terbium trihydride (Pm$\bar{3}$n, cubic), element: H; DFT (r2SCAN) (remark: in a cell of 16 atoms); V(pristine) − V(with one vacancy) for the most weakly bound H atom: -0.8 Å³